At the r²SCAN on HSE06 geometries level, the Ta–In complex (TaHf–InHf) in monoclinic HfO₂ (P2₁/c, #14) (charge +1, spin 1/2, about C1 symmetry, nucleus: O with 3 Hf at 2.04 to 2.19 Å, 2.7 Å from the atom with the most spin) shows a net spin on the atom (in its Voronoi cell) of 0.084 electrons. At the r²SCAN on HSE06 geometries level, substitutional Mo on the Si site (MoSi) in 4H-SiC (4H polytype, charge +1, spin 1/2, on the quasi-cubic site of Si, about Cs symmetry, nucleus: C with 3 Si at 1.88 to 1.91 Å and 1 Mo at 1.98 Å, 1.98 Å from the atom with the most spin, mean of 2 alike) shows a net spin on the atom (in its Voronoi cell) of 0.019 electrons.